Calculated properties

NaCl-type BaO, temperature: 300, carriers: electrons, doping: 19 by r2SCAN -> effective energy of the polar optical phonons 49 meV, longitudinal elastic constant cl (input to AMSET) 127 GPa
NaZn(SO4)F (No. 15) by phonons at Γ and the response to a field (r2SCAN) -> effective energy of the polar optical phonons 29 meV
rock-salt PbS by phonons at Γ and the response to a field (r2SCAN) -> effective energy of the polar optical phonons 27 meV
Ba4Ag2O7 (P21/c), temperature: 600, carriers: holes, doping: 19 by r2SCAN+U -> effective energy of the polar optical phonons 35 meV, longitudinal elastic constant cl (input to AMSET) 137 GPa